Pb<sub>2</sub>ZrSnO<sub>6</sub> (Amm2, no. 38) by MACE-MPA-0 (machine-learned potential) -> lowest ω<sub>opt</sub>(Γ) (< 0 if imaginary) -73.29 cm-1
NbHfO4 (Pc) by MACE-MPA-0 (machine-learned potential) -> lowest ω<sub>opt</sub>(Γ) (< 0 if imaginary) 88.06 cm-1
Co<sub>2</sub>Pt<sub>5</sub>NiSi<sub>8</sub> (Cm, no. 8) by MACE-MPA-0 (machine-learned potential) -> lowest ω<sub>opt</sub>(Γ) (< 0 if imaginary) 60.63 cm-1
ScCuSTe (Pmm2, no. 25), -1% axial strain in the [001] direction by r2SCAN -> lowest ω<sub>opt</sub>(Γ) (< 0 if imaginary) 71.86 cm-1
purple plague (AuAl<sub>2</sub>), -1% axial strain in the [111] direction by PBEsol -> lowest ω<sub>opt</sub>(Γ) (< 0 if imaginary) 229.2 cm-1
Mn<sub>3</sub>Rh<sub>3</sub>Sn<sub>2</sub> (P4mm, no. 99) by PET-OMat-S (machine-learned potential) -> lowest ω<sub>opt</sub>(Γ) (< 0 if imaginary) 95.36 cm-1
ordered Ta<sub>0.5</sub>Nb<sub>0.5</sub>Sb (Imm2, no. 44) by PBEsol -> lowest ω<sub>opt</sub>(Γ) (< 0 if imaginary) 105.4 cm-1
Li2TiF6 (P42/mnm), -3% biaxial strain in the (001) plane by PET-MAD-S 1.6 (machine-learned potential) -> lowest ω<sub>opt</sub>(Γ) (< 0 if imaginary) 48.65 cm-1
Zr<sub>2</sub>InN<sub>2</sub> (I4/mmm, no. 139), 2 GPa by PBEsol -> lowest ω<sub>opt</sub>(Γ) (< 0 if imaginary) 101.8 cm-1
ordered VSi<sub>0.5</sub>Ge<sub>0.5</sub> (Pmmm, no. 47) by PET-OMAD-S (machine-learned potential) -> lowest ω<sub>opt</sub>(Γ) (< 0 if imaginary) -82.38 cm-1
PbSnS2 (R-3m), on the lattice of PbSnSe2 by PET-OMAD-S (machine-learned potential) -> lowest ω<sub>opt</sub>(Γ) (< 0 if imaginary) -84.63 cm-1
cubic perovskite PbSnO<sub>3</sub> (Pm-3m, no. 221) by PET-OMat-S (machine-learned potential) -> lowest ω<sub>opt</sub>(Γ) (< 0 if imaginary) -114.1 cm-1